First-principles data

spin-polarised G0W0 from r2SCAN predicts that NiFeCrO$_{4}$ [Imma] (start: r²SCAN) has an energy of the lowest unoccupied d state above the CBM (G0W0 from r2SCAN) of 0.00 eV.
spin-polarised G0W0 from r2SCAN predicts that distorted infinite-layer CaFeO$_{2}$ (start: r²SCAN) has an energy of the lowest unoccupied d state above the CBM (G0W0 from r2SCAN) of 0.00 eV.
spin-polarised G0W0 from r2SCAN predicts that α-quartz-type FePO4 [P3121] (start: r²SCAN) has an energy of the lowest unoccupied d state above the CBM (G0W0 from r2SCAN) of 0.00 eV.
spin-polarised G0W0 from r2SCAN predicts that Y$_{2}$CuMnO$_{5}$ [Pmn2$_{1}$] (start: r²SCAN) has an energy of the lowest unoccupied d state above the CBM (G0W0 from r2SCAN) of 0.00 eV.
spin-polarised G0W0 from r2SCAN gives Sr$_{2}$FeTaO$_{6}$ [P2$_{1}$/c] an energy of the lowest unoccupied d state above the CBM (G0W0 from r2SCAN) of 0.00 eV.
spin-polarised G0W0 from r2SCAN gives Cu$_{2}$Mg$_{3}$O$_{5}$ [C2/m] (start: r²SCAN) an energy of the lowest unoccupied d state above the CBM (G0W0 from r2SCAN) of 0.00 eV.
spin-polarised G0W0 from r2SCAN predicts that VB2O4 [C2/c] (start: r²SCAN) has an energy of the lowest unoccupied d state above the CBM (G0W0 from r2SCAN) of 0.00 eV.